A surface Zn atom (bonded to 3 O, and to C and Zn of the adsorbate; 1.4 Å below the adsorbate-free surface's top heavy atom) beside intact adsorbed ZnEt2 on clean a-InGaZnO₄ slab (adsorbed at a surface density of 0.86 × 10¹⁴ per cm²) was studied in HSE06 ΔSCF on r2SCAN+rVV10 geometries (remark: its lab check passed, but had no case like this; one small patch, and a learned potential made the glass; at best metastable, as a reacted form is lower), where its core-level Zn 2p3/2 binding-energy shift (relative to the substrate's own line) equals 0.21 eV.